Calculated properties

At the PBEsol+U level, tetragonal Ba1 Cu1 Fe1 O5 Y1 (P4mm) shows an electronic dielectric constant of 6.57, an ionic dielectric constant of 14.4, a RI of 2.56, a birefringence Δn of 0.396, a normal-incidence reflectance below the band gap of 0.192 and an electronic contribution to the polarizability of 17.7 Å³ per formula unit. At the r2SCAN+U level, tetragonal K2 Mn1 O7 V2 (P-42_1m) shows a root-mean-square displacement of K along one axis at 0 K of 0.067 Å, a root-mean-square displacement of Mn along one axis at 0 K of 0.050 Å, a root-mean-square displacement of V along one axis at 0 K of 0.044 Å and a root-mean-square displacement of O along one axis at 0 K of 0.071 Å. According to r2SCAN meta-GGA, rhombohedral Cl12 N1 Sc7 (R-3) (remark: has imaginary modes; without LO-TO splitting) has a top zone-centre optical mode of 484 cm-1. According to r2SCAN meta-GGA, rhombohedral B6 Ba7 O18 Sn1 (R-3) has an electronic dielectric constant of 3.11, an ionic dielectric constant of 8.39, a RI of 1.76, a birefringence Δn of 0.006, a normal-incidence reflectance below the band gap of 0.076 and an electronic contribution to the polarizability of 46.9 Å³ per formula unit. At the r2SCAN meta-GGA level, La3O4Br (Cmcm) shows a highest lattice vibrational frequency of 569 cm-1, a highest zone-centre LO frequency of 538 cm-1, a centroid of the phonon DOS of 235 cm-1, an equivalent Debye temperature for the first phonon frequency moment of 451 K, a largest phonon band gap of 17 cm-1 and a zero-point energy of 43.8 meV atom⁻¹. According to HSE06 with spin–orbit coupling, monoclinic Au1 Ca1 Sc1 Se3 (P2_1/m) has an intrinsic thermopower at 300 K of -23 uV/K, an intrinsic thermopower at 600 K of -5 uV/K and an intrinsic thermopower at 900 K of 0 uV/K. According to r2SCAN meta-GGA, orthorhombic Cu3 Rh2 Zn3 (Pmmm) has an ω_p (E ∥ a) of 5.4 eV, a plasma frequency along the b axis of 5.0 eV and a plasma energy along the c axis of 5.5 eV. At the r2SCAN+U level, SrV2F6 (P-31m) shows a root-mean-square displacement of Sr along one axis at 0 K of 0.042 Å, a root-mean-square displacement of V along one axis at 0 K of 0.045 Å and a root-mean-square displacement of F along one axis at 0 K of 0.068 Å. At the r2SCAN with spin–orbit coupling level, electrons in Bi2MgF12 (P-1) shows a Seebeck coefficient at 900 K and a carrier concentration of 1e+18 cm⁻³ of -635 uV/K, a Seebeck coefficient at 900 K and a carrier concentration of 1e+19 cm⁻³ of -437 uV/K, a Seebeck coefficient at 900 K and a carrier concentration of 1e+20 cm⁻³ of -244 uV/K and a Seebeck coefficient at 900 K and a carrier concentration of 1e+21 cm⁻³ of -82 uV/K. According to r2SCAN meta-GGA, KNaPrNbO5 (P4/nmm) has a formation enthalpy of -2.89 eV per atom. At the PBEsol with spin–orbit coupling level, trigonal Ga2 Pt2 Sc1 Y1 (P-3m1) shows a ρ(300 K) of 36.0 μΩ·cm. At the r2SCAN meta-GGA level, tetragonal Au2 Ba1 O2 (I4_1/amd) shows a frequency ω of the strongest infrared-active mode of 515 cm-1, an intensity of the strongest IR band of 750 km/mol, a total IR intensity of 1912 km/mol and a maximum polar-mode LO frequency ω_LO of 581 cm-1. According to DFT (PBEsol), C15 GdPt2 has a current-weighted MFP at 300 K of 6.9 nm and a current spin polarization (majority spin positive) of 4 %. At the HSE06 with spin–orbit coupling level, holes in BaSrMgAsP (Cmc21) shows a Seebeck coefficient at 900 K and a carrier concentration of 1e+18 cm⁻³ of 663 uV/K, a Seebeck coefficient at 900 K and a carrier concentration of 1e+19 cm⁻³ of 466 uV/K, a Seebeck coefficient at 900 K and a carrier concentration of 1e+20 cm⁻³ of 274 uV/K and a Seebeck coefficient at 900 K and a carrier concentration of 1e+21 cm⁻³ of 110 uV/K. According to r2SCAN and r2SCAN+rVV10, Rb2PtS2 (Immm) has a maximum polar-mode LO frequency ω_LO of 335 cm-1. According to r2SCAN with spin–orbit coupling, RuAsTe (P21/c) (remark: The undoped crystal's own electrons and holes change the coefficient by 10 μV/K or more up to 10¹⁹ per cm³ at 900 K, and the second set's often at heavier doping and lower temperature too. Those values hang on the gap, and on giving electrons and holes the same relaxation time. r2SCAN usually makes a gap too narrow. HSE06 gives these bands a gap of 1.60 eV) has an intrinsic carrier conc. (T = 600 K) of 6.6e+15 cm⁻³ and an intrinsic carrier conc. (T = 900 K) of 5.4e+17 cm⁻³. According to r2SCAN+rVV10, hexagonal Mo3 S6 Te2 W1 (P-6m2) (300 K) has a cubic anharmonicity of the forces at classical thermal amplitudes as a percentage of the harmonic term of 12, a percent of heat-carrying phonon scattering due to four-phonon processes of 3 and a Wigner coherence term as a percentage of total κ_L of 0.00. At the r2SCAN with spin–orbit coupling level, holes in tetragonal Ag1 Hg2 In1 S4 (I-42m) (remark: The undoped crystal's own electrons and holes change the coefficient by 10 μV/K or more up to 10¹⁹ per cm³ at 600 K and up to 10²⁰ at 900 K, and the second set's often at heavier doping and lower temperature too. Those values, of which some even have their sign reversed, hang on the gap, and on giving electrons and holes the same relaxation time. r2SCAN usually makes a gap too narrow. HSE06 gives these bands a gap of 0.90 eV) shows a Seebeck coefficient at 300 K and a carrier concentration of 1e+18 cm⁻³ of 486 uV/K, a Seebeck coefficient at 300 K and a carrier concentration of 1e+19 cm⁻³ of 307 uV/K, a Seebeck coefficient at 300 K and a carrier concentration of 1e+20 cm⁻³ of 161 uV/K and a Seebeck coefficient at 300 K and a carrier concentration of 1e+21 cm⁻³ of 66 uV/K. At the r2SCAN meta-GGA level, quartz-type boron arsenate (P3_121) shows a maximum e_33 over all directions of 0.19 C/m², an effective d_33 along the optimum direction of 1.9 pC/N, a highest shear-mode piezoelectric charge coefficient of 4.0 pC/N, a magnitude of the hydrostatic piezoelectric coefficient d_h of 0.0 pC/N, a maximum g_33 over all directions of 33.0 mV m/N and a maximum k_t² of 0.4 %. According to r2SCAN meta-GGA, monoclinic As1 Ga1 O3 (Cm) (remark: signs depend on the cell's orientation) has an electronic part of the linear electro-optic coefficient r33 of 1.31 pm/V, an electronic part of the linear electro-optic coefficient r11 of -1.02 pm/V, an electronic part of the linear electro-optic coefficient r21 of -0.61 pm/V, an electronic part of the linear electro-optic coefficient r62 of -0.64 pm/V, an electronic part of the linear electro-optic coefficient r53 of -0.24 pm/V and an electronic part of the linear electro-optic coefficient r23 of 0.00 pm/V. According to r2SCAN with spin–orbit coupling, electrons in SrLaAlO4 (I4mm) has a Seebeck coefficient at 600 K and a carrier concentration of 1e+18 cm⁻³ of -538 uV/K, a Seebeck coefficient at 600 K and a carrier concentration of 1e+19 cm⁻³ of -341 uV/K, a Seebeck coefficient at 600 K and a carrier concentration of 1e+20 cm⁻³ of -159 uV/K and a Seebeck coefficient at 600 K and a carrier concentration of 1e+21 cm⁻³ of -46 uV/K. At the HSE06 with spin–orbit coupling level, holes in MgSnF4 (P-1) shows a Seebeck coefficient at 600 K and a carrier concentration of 1e+18 cm⁻³ of 685 uV/K, a Seebeck coefficient at 600 K and a carrier concentration of 1e+19 cm⁻³ of 487 uV/K, a Seebeck coefficient at 600 K and a carrier concentration of 1e+20 cm⁻³ of 290 uV/K and a Seebeck coefficient at 600 K and a carrier concentration of 1e+21 cm⁻³ of 105 uV/K. According to HSE06 with spin–orbit coupling, tetragonal Ag6 O8 S1 Si1 (I4_1/amd) has an intrinsic σ/τ at 600 K of 0.00064 ×10¹⁸ per Ω m s and an intrinsic σ/τ at 900 K of 0.021 ×10¹⁸ per Ω m s. At the r2SCAN with spin–orbit coupling level, electrons in orthorhombic Ag2 Ba1 S4 Sn1 (I222) (remark: The undoped crystal's own electrons and holes change the coefficient by 10 μV/K or more up to 10¹⁸ per cm³ at 900 K, and the second set's often at heavier doping and lower temperature too. Those values hang on the gap, and on giving electrons and holes the same relaxation time. r2SCAN usually makes a gap too narrow. HSE06 gives these bands a gap of 1.38 eV) shows a Seebeck coefficient at 600 K and a carrier concentration of 1e+18 cm⁻³ of -443 uV/K, a Seebeck coefficient at 600 K and a carrier concentration of 1e+19 cm⁻³ of -250 uV/K and a Seebeck coefficient at 600 K and a carrier concentration of 1e+20 cm⁻³ of -91 uV/K. At the r2SCAN+U+rVV10 and HSE06 level, CsNiCl3 (P63/mmc) shows a maximum polar-mode LO frequency ω_LO of 281 cm-1. According to r2SCAN+rVV10, orthorhombic Al1 Bi1 Se5 Sr2 (Cmc2_1) (600 K) has a median MFP of heat-carrying phonons of 7.0 nm, a thermal-conductivity-weighted median phonon group velocity of 1.6 km s⁻¹ and a median lifetime of heat-carrying phonons of 4.2 ps. At the HSE06 with spin–orbit coupling level, electrons in orthorhombic Ca3 O4 Zn1 (Pmn2_1) shows a Seebeck coefficient at 900 K and a carrier concentration of 1e+18 cm⁻³ of -526 uV/K, a Seebeck coefficient at 900 K and a carrier concentration of 1e+19 cm⁻³ of -330 uV/K and a Seebeck coefficient at 900 K and a carrier concentration of 1e+20 cm⁻³ of -149 uV/K. At the r2SCAN meta-GGA level, orthorhombic Ca7 N6 Sn1 (Ibam) shows a N a-axis RMS displacement at 298 K of 0.087 Å, an rms displacement of N along the b axis at 298 K of 0.091 Å and an rms thermal displacement of N atoms parallel to c at 298 K of 0.106 Å. At the r2SCAN meta-GGA level, Ce3AgSiS7 (P63) (at 600 K) shows a cubic anharmonicity of the forces at classical thermal amplitudes as a percentage of the harmonic term of 25, a percent of heat-carrying phonon scattering due to four-phonon processes of 14 and a Wigner coherence term as a percentage of total κ_L of 25. According to r2SCAN meta-GGA, BaP2O6 (P212121) (at 600 K) has an a-axis κ_ph within one 100 nm crystallite of 1.8 W/m·K, a κ_L ∥ b (within one 100 nm grain) of 0.72 W/m·K and a lattice thermal conductivity along the c axis within a single 100 nm grain of 0.74 W/m·K. According to r2SCAN with spin–orbit coupling, electrons in Cd2Sn2SbAs3 (C2) (remark: The undoped crystal's own electrons and holes change the coefficient by 10 μV/K or more up to 10¹⁸ per cm³ at 300 K, up to 10¹⁸ at 600 K and up to 10¹⁹ at 900 K, and the second set's often at heavier doping and lower temperature too. Those values hang on the gap, and on giving electrons and holes the same relaxation time. r2SCAN usually makes a gap too narrow. HSE06 gives these bands a gap of 0.11 eV) has a Seebeck coefficient at 900 K and a carrier concentration of 1e+18 cm⁻³ of -63 uV/K and a Seebeck coefficient at 900 K and a carrier concentration of 1e+19 cm⁻³ of -100 uV/K. According to r2SCAN meta-GGA, orthorhombic Ba1 Cu2 S4 Si1 (I222) has a d_NN(Si–S) of 2.14 Å, a d_NN(Cu–S) of 2.19 Å and a d_NN(Ba–S) of 3.27 Å.